First-principles data

Q: What does MACE-MPA-0 (machine-learned potential) give for Sn2Si3C2Ge3 in I-4m2 (remark: doubtful: it relaxed to a cell whose proportions differ from the given one's by over 8%; without LO-TO splitting)?
A: The highest-frequency Γ mode without LO–TO splitting is 521 cm⁻¹.

Q: What does PET-OMAD-S (machine-learned potential) give for SrCa$_2$MgAu$_4$ in R$\bar{3}$m, No. 166 (remark: without LO-TO splitting)?
A: The highest-frequency Γ mode without LO–TO splitting is 236 cm⁻¹.